Compound	Space group	System	Method	Remark	Result
elementary step Si<sub>2</sub>H<sub>6</sub>(ads) + F(ads) → SiH<sub>3</sub>SiH<sub>2</sub>(ads) + HF(ads) on tetragonal WSi<sub>2</sub>(112) with Si termination	-	-	harmonic transition-state theory on RPBE//rev-vdW-DF2	-	lg(k<sub>f</sub>/s⁻¹) at 200 °C, site-normalised, unit coverages -8.9; lg(k<sub>f</sub>/s⁻¹) at 300 °C, site-normalised, unit coverages -5.2; lg(k<sub>f</sub>/s⁻¹) at 400 °C, site-normalised, unit coverages -2.6; base-10 logarithm of the per-site reverse rate constant in s⁻¹ at 300 °C and unit coverages 1.1
AlFI<sub>2</sub>* → AlI<sub>2</sub>* + F* on the Al-terminated Al<sub>3</sub>Ta(110) surface	-	-	optB88-vdW//rev-vdW-DF2	this method puts whole depositions too far uphill	ΔE<sub>rxn</sub> (species adsorbed separately) 0.67 eV
elementary step CH<sub>3</sub>CH(CH<sub>3</sub>)OH* + * → CH<sub>3</sub>CH(CH<sub>2</sub>)OH* + H* on Ir(111)	-	-	harmonic transition-state theory on RPBE//rev-vdW-DF2	-	base-10 logarithm of the forward reaction rate constant in s⁻¹ at 200 °C 3.5; base-10 logarithm of the forward reaction rate constant in s⁻¹ at 300 °C 5.0; base-10 logarithm of the forward reaction rate constant in s⁻¹ at 400 °C 6.0; base-10 logarithm of the per-site reverse rate constant in s⁻¹ at 300 °C and unit coverages 5.8; log10 of the fraction of gas-phase collisions with the surface that lead to reaction at 300 °C -12.5
gas-phase dissociative ionization e⁻ + Zn(CH2Ph)Cl → Zn(CH2Ph) + Cl⁺ + 2 e⁻	-	-	r2SCAN-D4//ωB97X-D3(BJ)	not checked against measurements	0 K thermochemical limit for the reaction 17.52 eV
gas-phase dissociative electron attachment e⁻ + Hf(NEtMe)3 → Hf(NEtMe)2⁻ + NEtMe	-	-	ωB97M-V//ωB97X-D3(BJ)	not checked against measurements	0 K thermochemical limit for the reaction 3.76 eV
bare W(110)	-	reaction C5H14NSi* + NH3 → SiMe3(NMe2) + NH2* at a full inhibitor layer of (dimethylamino)trimethylsilane (bound by SiMe3(NMe2) → SiC5H14N* + ½ H2; 2.0 per nm²), 1.48 nm² cell, gas at 10 Pa	transition-state theory on r2SCAN+rVV10	this method missed its lab check on layers' densities and losses; includes a rearrangement of the surface	Arrhenius E<sub>a</sub> of the reaction from the adsorbed state at 250 °C 0.98 eV; log10 of the frequency factor for reaction of the adsorbed molecule in s⁻¹ at 250 °C 12.1; log10(k/s⁻¹) from the adsorbed state at 250 °C 2.7
tetragonal P42/nmc phase of Hf<sub>0.5</sub>Zr<sub>0.5</sub>O<sub>2</sub> with 3.12% of the O sublattice left vacant without charge compensation	-	stress-free, Hf<sub>16</sub>Zr<sub>16</sub>O<sub>62</sub> SQS supercell, one configuration	r2SCAN+rVV10	-	effective coordination number (ECN) of Hf 6.5; average length of bonds to Hf 2.137 Å; effective coordination number (ECN) of Zr 6.4; average length of bonds to Zr 2.158 Å; effective coordination number (ECN) of O 3.3; average length of bonds to O 2.147 Å
Al4Ca	I4/mmm	-	RPBE	not checked against measurements	a-axis Drude plasma energy squared 28.6 eV²; cc component of the squared intraband plasma frequency, (ħω_p,cc)² 8.41 eV²